Co$_{2}$Ni$_{2}$InSb in P$\bar{6}$m2, no. 187, (11$\bar{2}$0) slab, 8.5 Å film
functional: HSE06
remark: not the ground state; doubtful: it includes the strain energy of another functional's geometry
surface energy γ: 0.93 J/m^2